Relaxed structures from a DFT study of Cu on In's site at the P core of the 30° Shockley partial in InP (F-43m)

They can include metastable forms and reference structures, such as a clean host or a free molecule. Learned potentials proposed many of the starting structures, and made any amorphous part.

The defect in the dipole's cell (CuIn287P288, charge +1, net moment 1 μB), relaxed in r2SCAN:
576
Lattice="22.3452 -20.4671 0.9988 21.172 20.4671 -0.9253 0 0 16.707" pbc="T T T"
P 13.008 9.765 -0.408
P 27.514 9.785 -0.253
In 15.432 10.613 -0.284
In 29.908 10.657 -0.34
P 15.468 13.184 -0.262
P 17.884 6.369 -0.231
P 25.14 6.377 -0.19
In 20.299 7.216 -0.193
In 27.538 7.235 -0.247
P 20.283 9.775 -0.21
In 22.696 10.627 -0.203
P 22.706 13.184 -0.167
In 17.894 14.033 -0.182
In 25.114 14.042 -0.2
In 25.203 3.824 -0.124
P 17.968 16.597 -0.094
P 25.145 16.595 -0.118
In 20.398 17.467 -0.067
In 22.933 0.414 0.035
In 20.698 -2.983 0.174
In 13.551 -2.99 0.297
In 27.994 -2.995 0.251
P 30.529 -7.243 0.398
P 32.973 -3.759 0.387
In 11.176 -6.538 0.479
In 32.948 -6.354 0.491
P 11.232 -4.032 0.484
P 8.742 -7.274 0.622
In 6.365 -2.994 0.737
In 35.417 -2.973 0.829
P 6.42 -0.436 0.86
In 4.086 0.466 0.983
P 42.948 -0.439 1.084
In 40.557 0.43 1.14
P 35.649 -0.417 1.234
P 4.413 3.002 1.242
In 6.871 3.827 1.3
P 6.925 6.384 1.42
In 35.962 3.925 1.502
P 9.982 -0.625 1.622
P 35.977 6.462 1.551
In 9.376 7.167 1.601
P 11.891 2.905 1.706
P 33.548 3.155 1.719
In 31.141 7.302 1.707
P 31.133 9.841 1.732
In 11.798 10.643 1.661
In 14.294 3.805 1.829
P 14.243 6.369 1.757
P 28.76 6.398 1.835
In 16.662 7.216 1.846
P 16.654 9.78 1.817
In 26.309 10.634 1.843
P 19.169 2.971 1.949
In 28.801 3.847 1.902
P 21.519 6.372 1.904
In 23.926 7.224 1.898
P 23.904 9.779 1.884
In 19.073 10.626 1.876
P 19.097 13.188 1.91
P 26.31 13.187 1.876
In 21.514 14.043 1.929
P 26.42 2.969 1.968
In 21.579 3.816 1.972
P 21.575 16.603 2.018
In 23.991 17.471 1.995
P 31.312 -0.455 2.078
P 24.176 -0.444 2.122
In 12.277 0.386 2.077
In 19.306 0.421 2.121
In 26.566 0.418 2.095
In 33.547 0.677 2.141
In 21.947 -16.616 2.239
P 16.9 -0.429 2.151
P 19.531 -17.48 2.281
P 22.009 -14.059 2.33
In 24.43 -13.212 2.338
In 21.996 -6.389 2.342
P 21.93 -3.835 2.268
In 17.093 -2.975 2.3
In 24.339 -2.996 2.279
In 17.216 -13.172 2.391
P 24.448 -10.651 2.372
P 17.205 -10.625 2.425
In 19.617 -9.784 2.374
In 26.871 -9.814 2.418
P 26.86 -7.25 2.39
P 19.585 -7.232 2.359
In 14.75 -6.386 2.446
P 14.703 -3.838 2.41
P 29.24 -3.843 2.37
In 31.662 -2.993 2.425
In 29.282 -6.412 2.466
In 9.975 -3.084 2.467
P 31.732 -10.712 2.559
In 12.375 -9.797 2.563
P 12.354 -7.253 2.605
P 34.167 -7.238 2.603
In 7.539 -6.425 2.719
In 36.602 -6.423 2.817
P 7.57 -3.878 2.779
In 7.847 0.429 2.8
P 36.663 -3.853 2.9
In 39.114 -3.02 3.001
P 2.981 -0.436 3.09
In 0.592 0.435 3.145
P 39.365 -0.463 3.218
In 37.004 0.417 3.295
P 8.139 2.93 3.378
P 37.116 2.983 3.552
In 10.606 3.704 3.736
P 10.589 6.294 3.726
In 34.779 7.293 3.658
In 32.342 4.01 3.813
P 32.349 6.526 3.799
In 13.004 7.194 3.829
P 13.009 9.775 3.772
In 29.926 10.667 3.835
P 17.886 6.372 3.949
In 27.547 7.247 3.927
P 27.526 9.798 3.922
In 15.433 10.623 3.897
P 15.461 13.194 3.919
P 15.524 2.966 3.964
P 30.017 2.986 3.983
In 17.944 3.812 4.026
In 25.205 3.825 4.05
P 25.149 6.38 3.985
In 20.302 7.22 3.987
P 20.288 9.78 3.967
In 22.7 10.634 3.974
P 22.72 13.194 4.009
In 17.888 14.033 4
In 25.13 14.057 3.977
P 22.81 2.969 4.069
P 17.951 16.596 4.096
P 25.199 16.617 4.058
In 20.378 17.461 4.115
P 27.735 -0.459 4.22
P 20.567 -0.434 4.2
In 15.655 0.419 4.23
In 22.963 0.418 4.198
In 30.095 0.425 4.161
P 23.133 -17.475 4.326
In 25.56 -16.616 4.334
In 20.715 -2.984 4.349
In 18.346 -16.608 4.382
P 25.632 -14.058 4.431
In 20.809 -13.199 4.425
P 23.21 -7.241 4.439
In 18.377 -6.385 4.45
P 18.316 -3.834 4.381
P 25.566 -3.848 4.386
In 27.982 -3.008 4.433
P 13.22 -0.428 4.357
P 18.395 -14.051 4.467
In 28.062 -13.218 4.499
P 28.092 -10.654 4.518
P 20.816 -10.642 4.461
In 16.005 -9.781 4.525
In 23.233 -9.798 4.457
P 15.973 -7.235 4.52
In 25.628 -6.407 4.467
In 13.48 -2.971 4.481
P 13.602 -10.64 4.618
In 30.525 -9.824 4.627
P 30.533 -7.243 4.572
P 32.986 -3.761 4.563
In 32.953 -6.357 4.666
In 11.117 -6.339 4.671
P 11.059 -3.754 4.689
P 8.738 -7.252 4.799
In 6.447 -2.993 4.907
In 35.446 -3.008 4.991
P 6.747 -0.434 4.998
In 4.303 0.426 5.131
P 42.885 -0.445 5.278
In 40.505 0.434 5.347
In 33.55 0.671 5.326
P 35.787 -0.466 5.385
P 4.449 2.982 5.407
In 6.894 3.81 5.462
P 6.936 6.375 5.584
In 35.975 3.925 5.654
P 35.98 6.462 5.733
In 9.373 7.188 5.785
In 11.799 10.652 5.841
P 11.844 2.884 5.929
P 33.569 3.134 5.858
P 14.232 6.354 5.944
In 31.136 7.309 5.909
P 31.132 9.845 5.916
In 14.275 3.786 6.031
P 28.756 6.401 6.012
In 16.656 7.209 6.025
P 16.652 9.774 5.993
In 26.31 10.63 6.019
P 19.188 2.976 6.128
P 26.414 2.969 6.146
In 21.593 3.822 6.149
In 28.794 3.851 6.056
P 21.526 6.377 6.081
In 23.932 7.225 6.072
P 23.904 9.779 6.06
In 19.072 10.622 6.052
P 19.099 13.184 6.084
P 26.304 13.181 6.058
In 21.516 14.042 6.103
P 31.438 -0.41 6.227
P 21.581 16.602 6.185
In 23.995 17.479 6.155
P 16.966 -0.433 6.282
P 24.156 -0.444 6.313
In 19.357 0.425 6.272
In 26.544 0.418 6.3
In 21.937 -16.612 6.42
P 19.52 -17.477 6.462
P 22.005 -14.055 6.507
In 24.424 -13.201 6.516
P 24.449 -10.642 6.548
P 19.581 -7.23 6.544
In 21.993 -6.39 6.523
P 14.708 -3.844 6.546
P 21.925 -3.835 6.453
P 29.257 -3.83 6.543
In 17.1 -2.982 6.458
In 24.335 -2.996 6.46
In 17.217 -13.168 6.569
P 17.203 -10.62 6.612
In 19.616 -9.782 6.555
In 26.873 -9.806 6.598
P 26.867 -7.242 6.566
In 14.759 -6.394 6.61
In 29.291 -6.402 6.642
In 31.678 -2.957 6.591
In 12.124 0.404 6.579
P 31.732 -10.698 6.737
In 12.376 -9.805 6.7
P 12.361 -7.263 6.699
P 34.166 -7.232 6.783
In 7.534 -6.441 6.908
In 9.939 -3.088 6.925
In 36.599 -6.415 7.003
P 7.538 -3.897 7.001
P 36.651 -3.842 7.1
In 39.097 -3.002 7.188
P 3.009 -0.426 7.186
In 7.695 0.445 7.237
In 0.616 0.436 7.268
P 39.286 -0.44 7.424
In 36.91 0.478 7.53
P 8.097 2.965 7.58
P 37.1 3.02 7.739
P 9.949 -0.619 7.762
In 34.768 7.308 7.835
P 10.578 6.312 7.907
P 13.01 9.78 7.949
In 10.574 3.728 7.959
In 32.35 3.919 7.97
P 32.362 6.463 7.97
In 12.999 7.201 8.013
In 29.91 10.655 8.016
P 15.555 2.973 8.143
P 17.895 6.386 8.126
In 27.54 7.234 8.108
P 20.287 9.782 8.145
P 27.515 9.784 8.101
In 15.436 10.622 8.074
P 15.47 13.191 8.093
P 29.999 3.007 8.153
In 17.963 3.832 8.201
In 25.204 3.825 8.23
P 25.141 6.377 8.165
In 20.31 7.225 8.164
In 22.699 10.63 8.152
P 22.705 13.186 8.188
In 17.897 14.036 8.173
In 25.112 14.04 8.157
P 25.139 16.594 8.238
In 30.182 0.469 8.285
P 22.807 2.968 8.252
P 17.97 16.6 8.261
In 20.399 17.468 8.289
P 20.536 -0.429 8.399
P 27.805 -0.442 8.379
In 15.857 0.438 8.395
In 22.936 0.415 8.387
P 23.143 -17.475 8.492
In 25.571 -16.617 8.495
In 20.699 -2.98 8.529
P 13.517 -0.463 8.54
In 18.345 -16.605 8.565
P 18.397 -14.05 8.644
P 25.635 -14.059 8.596
In 20.811 -13.198 8.604
P 20.822 -10.642 8.637
In 23.237 -9.796 8.635
P 23.218 -7.239 8.614
In 18.363 -6.379 8.63
In 25.635 -6.4 8.642
P 18.295 -3.826 8.564
P 25.578 -3.84 8.56
In 27.994 -2.995 8.603
In 28.068 -13.23 8.668
P 28.094 -10.662 8.693
In 15.987 -9.768 8.707
P 15.951 -7.215 8.712
P 32.973 -3.758 8.74
In 13.558 -3.015 8.667
P 13.576 -10.611 8.799
In 30.523 -9.824 8.809
P 30.53 -7.242 8.751
In 11.182 -6.55 8.842
In 32.949 -6.353 8.845
P 11.235 -4.04 8.857
P 8.743 -7.276 8.977
In 6.36 -3.001 9.098
In 35.418 -2.972 9.183
P 6.405 -0.441 9.234
In 4.072 0.467 9.346
P 42.949 -0.437 9.439
In 40.558 0.43 9.494
P 35.649 -0.417 9.587
P 4.412 3.002 9.594
In 6.872 3.824 9.664
P 6.924 6.384 9.774
In 35.962 3.926 9.855
P 35.977 6.462 9.904
P 10 -0.625 10.007
In 9.369 7.18 9.979
In 11.797 10.646 10.022
P 11.887 2.91 10.088
P 33.548 3.156 10.072
P 14.243 6.374 10.118
In 31.142 7.306 10.062
P 31.136 9.845 10.088
In 14.294 3.81 10.203
P 28.762 6.4 10.19
In 16.663 7.22 10.204
P 16.655 9.783 10.173
P 23.907 9.782 10.239
In 19.074 10.628 10.231
In 26.312 10.636 10.198
P 26.313 13.189 10.231
P 19.181 2.977 10.313
P 26.421 2.971 10.323
In 21.588 3.822 10.33
In 28.802 3.849 10.256
P 21.524 6.377 10.261
In 23.93 7.227 10.254
P 19.097 13.19 10.265
In 21.514 14.044 10.285
P 31.311 -0.454 10.43
In 26.569 0.419 10.448
P 21.576 16.604 10.374
In 23.992 17.472 10.354
P 16.946 -0.42 10.548
P 24.179 -0.442 10.475
In 19.341 0.428 10.497
In 33.547 0.677 10.493
P 19.531 -17.48 10.634
In 21.947 -16.616 10.592
P 21.931 -3.835 10.62
In 24.34 -2.994 10.632
In 12.278 0.408 10.606
P 22.009 -14.059 10.683
In 17.216 -13.172 10.743
In 24.43 -13.211 10.692
P 24.448 -10.651 10.725
In 19.618 -9.783 10.727
P 19.587 -7.232 10.711
P 26.86 -7.249 10.743
In 21.997 -6.389 10.695
P 29.239 -3.842 10.723
In 17.098 -2.969 10.657
P 17.206 -10.625 10.777
In 26.871 -9.813 10.772
In 14.749 -6.362 10.816
In 29.282 -6.411 10.82
P 14.698 -3.806 10.8
In 9.977 -3.085 10.845
In 31.662 -2.992 10.778
P 31.73 -10.703 10.919
In 12.378 -9.793 10.921
P 12.36 -7.249 10.97
P 34.167 -7.236 10.959
In 7.542 -6.424 11.076
P 7.571 -3.878 11.136
In 36.602 -6.422 11.173
In 7.843 0.431 11.168
P 36.664 -3.852 11.255
In 39.114 -3.019 11.356
P 2.978 -0.436 11.454
In 0.59 0.435 11.502
P 39.365 -0.463 11.572
In 37.004 0.417 11.648
P 8.149 2.931 11.728
P 37.116 2.982 11.905
In 34.78 7.292 12.012
P 10.585 6.278 12.085
P 13.007 9.767 12.129
In 10.63 3.677 12.167
In 32.342 4.011 12.167
P 32.35 6.526 12.153
In 12.995 7.184 12.195
In 29.93 10.678 12.191
P 15.518 2.961 12.324
P 30.018 2.987 12.337
P 17.883 6.369 12.304
P 25.153 6.384 12.34
In 20.298 7.22 12.343
In 27.55 7.253 12.282
P 20.287 9.779 12.321
P 27.531 9.804 12.277
In 15.429 10.618 12.254
In 22.7 10.635 12.33
P 15.46 13.189 12.274
In 25.134 14.059 12.334
P 22.815 2.971 12.426
In 17.933 3.809 12.384
In 25.209 3.829 12.405
P 22.722 13.195 12.364
In 17.887 14.031 12.356
P 25.207 16.619 12.413
In 30.095 0.425 12.514
P 17.95 16.594 12.451
In 20.376 17.46 12.471
P 27.736 -0.458 12.573
P 20.589 -0.435 12.569
In 15.615 0.408 12.594
In 22.978 0.42 12.558
P 23.131 -17.475 12.679
In 18.347 -16.609 12.735
In 25.559 -16.616 12.689
P 18.322 -3.836 12.735
P 25.567 -3.848 12.74
In 20.719 -2.986 12.704
P 18.396 -14.052 12.819
P 25.631 -14.058 12.784
In 20.81 -13.199 12.778
P 20.817 -10.643 12.814
In 23.233 -9.798 12.81
P 23.21 -7.241 12.791
In 18.381 -6.385 12.803
In 25.629 -6.407 12.82
In 27.982 -3.007 12.786
In 28.061 -13.22 12.856
P 28.091 -10.654 12.872
In 16.007 -9.781 12.876
P 15.978 -7.236 12.873
P 30.531 -7.239 12.928
P 32.986 -3.76 12.917
In 13.479 -2.871 12.874
P 13.172 -0.323 12.917
P 13.605 -10.641 12.974
In 30.522 -9.82 12.987
In 32.952 -6.356 13.022
In 11.125 -6.317 13.033
P 11.078 -3.734 13.053
P 8.747 -7.239 13.155
In 6.456 -2.987 13.27
In 35.446 -3.008 13.345
P 6.756 -0.432 13.363
In 4.313 0.427 13.492
P 42.882 -0.446 13.634
P 35.788 -0.466 13.739
In 40.503 0.434 13.702
In 33.55 0.67 13.679
P 4.447 2.982 13.759
In 6.894 3.802 13.812
P 6.937 6.37 13.936
In 35.976 3.924 14.008
P 35.981 6.46 14.086
In 9.377 7.18 14.141
P 33.57 3.133 14.211
In 11.797 10.648 14.196
P 11.798 2.631 14.261
P 14.206 6.289 14.294
In 31.137 7.31 14.262
P 16.641 9.749 14.346
P 31.133 9.847 14.27
In 14.169 3.689 14.373
In 28.796 3.852 14.41
P 21.526 6.377 14.434
P 28.758 6.403 14.366
In 16.626 7.174 14.378
In 23.933 7.23 14.425
P 23.91 9.785 14.413
In 19.061 10.609 14.406
In 26.316 10.643 14.372
P 19.096 13.174 14.438
P 26.322 13.197 14.412
P 19.186 2.973 14.481
P 26.417 2.97 14.501
In 21.59 3.822 14.503
In 21.512 14.038 14.456
P 21.581 16.599 14.539
In 23.996 17.477 14.508
P 16.968 -0.438 14.628
P 31.438 -0.409 14.581
In 19.352 0.423 14.627
P 24.163 -0.444 14.674
In 26.549 0.418 14.656
P 19.519 -17.477 14.815
In 21.937 -16.612 14.774
P 21.929 -3.837 14.808
In 17.096 -2.983 14.809
In 24.337 -2.996 14.814
P 22.004 -14.055 14.861
In 17.219 -13.172 14.921
In 24.423 -13.201 14.87
P 24.448 -10.643 14.901
In 19.617 -9.783 14.909
P 19.584 -7.231 14.898
P 26.866 -7.242 14.92
In 21.995 -6.391 14.877
P 14.709 -3.848 14.896
P 29.256 -3.829 14.898
In 31.677 -2.957 14.944
Cu 12.104 0.378 14.933
P 17.206 -10.624 14.962
In 26.873 -9.806 14.952
In 14.761 -6.391 14.958
In 29.29 -6.4 14.997
P 31.731 -10.703 15.092
In 12.377 -9.803 15.054
P 12.363 -7.263 15.053
P 34.165 -7.235 15.137
In 7.552 -6.405 15.262
In 9.982 -2.973 15.273
In 36.598 -6.417 15.357
P 7.583 -3.857 15.358
P 36.65 -3.844 15.454
In 39.096 -3.003 15.542
P 3.007 -0.428 15.538
In 0.616 0.436 15.621
In 7.772 0.433 15.589
P 39.285 -0.441 15.778
In 36.909 0.478 15.884
P 8.089 2.966 15.931
P 10.098 -0.492 16.085
P 37.1 3.02 16.093
In 10.594 3.66 16.232
P 10.582 6.269 16.246
In 34.768 7.306 16.188
In 32.351 3.917 16.323
P 32.363 6.461 16.322
In 12.991 7.182 16.351
P 15.527 2.944 16.476
P 30 3.006 16.507
In 17.932 3.81 16.544
In 30.184 0.469 16.64
P 22.806 2.966 16.604
P 13.385 -0.483 16.661
P 27.807 -0.442 16.736
In 15.745 0.393 16.694
P 23.143 -17.475 16.846
In 25.572 -16.617 16.848
P 20.534 -0.433 16.751
In 18.345 -16.605 16.919
P 18.295 -3.829 16.916
P 25.579 -3.841 16.916
P 18.396 -14.05 16.999
P 25.635 -14.059 16.95
In 20.81 -13.198 16.958
In 28.069 -13.233 17.018
P 28.093 -10.664 17.046
P 20.821 -10.643 16.992
In 23.237 -9.797 16.989
P 23.217 -7.239 16.969
In 18.364 -6.38 16.983
In 25.635 -6.401 16.997
In 15.99 -9.777 17.056
P 15.956 -7.227 17.054
P 13.577 -10.614 17.151
In 30.522 -9.825 17.161
